DFT results

Task: estimate the r²SCAN result for Ru$_{2}$RhAl$_{3}$ (Cmmm, orthorhombic).
Answer: mean imaginary part of the interband dielectric function from 800 to 2500 nm 12

Q: What does r2SCAN+rVV10 give for SrLaAgTe$_{2}$Se (Cmcm, orthorhombic)?
A: The bulk elastic modulus is 44 GPa.